First-principles data

Compound, Symmetry, Method, Theoretical direct band gap [eV]
AlTlSCl2, "Pnma, no. 62", HSE06, 2.67
KF·2H2O, "Pmc21, no. 26", HSE06, 7.48
ordered Rb0.5Na0.5VO3, "P-1, no. 2", r2SCAN, 3.53
fluoborite (Mg3BO3F3), -, HSE06, 7.66